With RPBE + dilute-defect thermodynamics, we obtain for zirconium monosilicide (ZrSi) (#63) (Zr-rich by 0.2 at.%) (remark: the same calculation in r2SCAN missed its lab check on diffusion in compounds; a lower path may exist) an effective activation energy for diffusion via Zr interstitials along the b axis at 300 °C (formation + migration) of 7.40 eV.